## Sn2PtPd3Tm2 (space group R3m, no. 160)
PBE results
ρ: 11.77 g/cm^3
DOS at the Fermi level: 0.45 per eV per atom

## rhombohedral CoLaO3
PBEsol results
ρ: 7.56 g/cm^3
DOS at the Fermi level: 0.32 per eV per atom
observed: density = 7.3 g/cm³ (perovskite, from unit-cell volume)

## Hg3S2 (space group C2/m, no. 12)
r²SCAN+rVV10 results
ρ: 8.82 g/cm^3
formation energy with respect to competing phases: 58 meV per atom
cohesive energy of the solid: 1.81 eV atom⁻¹

## Si2B11O10S7 (space group P-3, no. 147)
r²SCAN+rVV10 results
ρ: 2.38 g/cm^3
cohesive energy of the solid: 5.96 eV atom⁻¹